First-principles data

Calculations on AlH2(iPr-amd) adsorbed on Cu(111) (iPr-amd: N,N'-diisopropylacetamidinate) with detailed balance with unit sticking on r2SCAN+rVV10//rev-vdW-DF2 (remark: the same calculation in rev-vdW-DF2 missed its lab check on binding energies; some starts fell apart, so it may be short-lived) yield a log10 of the rate constant for desorption in s⁻¹ at 300 °C of -1.9 and a log10 of the rate constant for desorption in s⁻¹ at 400 °C of 1.0. With HSE06, we obtain for the Sb_Sn–Zn_Sn center in tetragonal rutile SnO₂ (charge 0, spin 1/2, about Cs symmetry, nucleus: Sn with 6 O at 2.02 to 2.10 Å, 4.8 Å from the atom with the most spin, mean of 2 alike) an atomic spin population (Voronoi partitioning) of 0.000 electrons. With r2SCAN+rVV10, we obtain for the band of the torsion of OH bonded to Si (mixed with the Hf-C stretch of CH3 bonded to Hf; one mode per cell) at the reacting site after the step O-H* + Hf(MeCp)2Me(OMe) → O-Hf(MeCp)2Me* + MeOH on α-cristobalite SiO2(101) with 4.9 single silanols per nm² (1.6 nm² cell) (remark: not checked against measurements; the product may have lower forms) an IR intensity per cell with the field normal to the surface of 1.0 km/mol. Calculations on the etch step CH3F(g) → CH3 (on 1 As) + F (on 1 Ga) (CH3F breaking its C-F bond) on bare (110)-oriented GaAs substrate (1.35 nm² cell) with transition-state theory on r2SCAN+rVV10 (remark: not checked against measurements) yield a log10(r/s⁻¹) for barrier crossing per vacant site from the gas at 1 Torr and 25 °C of -1.9, a log10(r/s⁻¹) for barrier crossing per vacant site from the gas at 1 Torr and 250 °C of -0.3, a log10(r/s⁻¹) for barrier crossing per vacant site from the gas at 1 Torr and 600 °C of 0.8, a log10(k/s⁻¹) for barrier crossing from the adsorbed state at 25 °C of 0.6, a log10(k/s⁻¹) for barrier crossing from the adsorbed state at 250 °C of 5.0 and a log10(k/s⁻¹) for barrier crossing from the adsorbed state at 600 °C of 7.4.